First-principles data

- 4H-SiC in P63mc, Ni on Si's site, 4H polytype, charge +1, spin 1/2, on the hexagonal site of Si, about Cs symmetry: DD-PBE0 on HSE06 geometries spin population summed over all C atoms 0.35 electrons, spin population summed over all Ni atoms 0.56 electrons, spin population summed over all Si atoms 0.09 electrons